Compound & Symmetry & System & Theory & Remark & Result \\
\hline
MgHfNi$_4$ & F$\bar{4}$3m & neutral Hf-site vacancy, 24-atom cell & AM05 & - & density of states within about 0.4 eV of the Fermi energy 0.901 states/eV per atom \\
CaPt2Ga2 & I4/mmm & (100) surface, 6.1 Å film & r2SCAN+rVV10 & doubtful & density of states within about 0.2 eV of the Fermi energy 0.350 states/eV per atom \\